{"formula": "second transition state in the aqueous cleavage of the Si-O bond of SiF3-OAl(OH)2(H2O) (a cluster model of a silicate of Al) by water", "case": "3 further explicit waters, in pure water, associative path; at this point: H transfer", "xc": "B3LYP-D4/C-PCM", "Si-O distance (bond to the leaving group) [Å]": 1.681, "magnitude of the imaginary frequency [cm-1]": 603}
{"formula": "zinc oxide", "case": "Na–S complex (NaZn–SO), charge 0, spin 1/2, about C3v symmetry, nucleus: Zn with 3 O at 1.93 to 1.96 Å and 1 S at 2.28 Å, 2.28 Å from the atom with the most spin, mean of 3 alike", "xc": "r2SCAN on HSE06 geometries", "remark": "this charge is never the stable one", "quadrupole coupling eQVzz/h of ⁶⁷Zn [MHz]": 16.6, "net spin on the atom (in its Voronoi cell) [electrons]": 0.009}
{"formula": "Al(C₂H₅)₃ on the Al-terminated (110) surface of γ-TiAl bearing 6.6 I atoms per nm²", "case": "1.37 nm² of surface per periodic cell", "xc": "rev-vdW-DF2", "remark": "this method missed its lab check on clean surfaces; the surface itself rearranges; an adsorbed state may be short-lived; it may split as it lands; may include a further rebuilding of the surface; it binds differently on the clean surface", "change in adsorption energy from the clean surface (positive if weaker) [eV]": 0.41}
{"formula": "the gas-phase reaction [InMe2F]2 → 2 InMe2F", "xc": "a collision-limit estimate on ωB97M(2)//PBE0-D3(BJ)", "remark": "not checked against measurements", "log10 of an upper bound on the high-pressure rate constant in s⁻¹ (200 °C)": -2.3, "log10 of an upper bound on the high-pressure rate constant in s⁻¹ (300 °C)": 1.4}
{"formula": "alpha-bismuth telluride", "case": "Bi-site Cd (CdBi)", "xc": "r2SCAN+rVV10 with HSE06 band edges", "remark": "this method missed its lab check", "highest stable charge [e]": 0.00, "lowest stable charge [e]": -1}
{"formula": "tungsten (110) (clean starting surface, added hydrogen coverage 7.1 nm⁻²)", "case": "recoil ejection of H from the surface, single trajectory, topmost H bonded to 3 W atoms of the slab and given 3.254 eV of kinetic energy along the outward normal, 0.85 nm² supercell, T = 0 K", "xc": "r2SCAN molecular dynamics", "force pulling the H back (at 2.22 fs) [eV/Å]": 1.80, "force pulling the H back (at 4.83 fs) [eV/Å]": 2.05, "force pulling the H back (at 8.44 fs) [eV/Å]": 1.24, "force pulling the H back (at 12.9 fs) [eV/Å]": 0.52, "force pulling the H back (at 20.33 fs) [eV/Å]": 0.20}
{"formula": "BiSbTe₃", "sg": "P2/m", "case": "Te-site S (STe), ordered-alloy host, defect on the 2n position with 1 Sb and 2 Bi neighbours (mean distance 3.04 Å), pure elements as chemical-potential references, Δμ = 0", "xc": "r2SCAN+rVV10 with HSE06 band edges", "remark": "an unsure finite-size correction; not checked against measurements", "formation energy with Fermi level in mid gap [eV]": 0.00, "most stable charge with Fermi level in mid gap [e]": 0.00}
{"formula": "gallium nitride", "case": "Cd–Fe complex (CdGa–FeGa), charge -1, spin 5/2, about Cs symmetry, nucleus: Fe with 4 N at 1.90 to 1.99 Å, part of the defect and with the most spin", "xc": "DD-PBE0 on HSE06 geometries", "net spin on the atom (in its Voronoi cell) [electrons]": 4.046}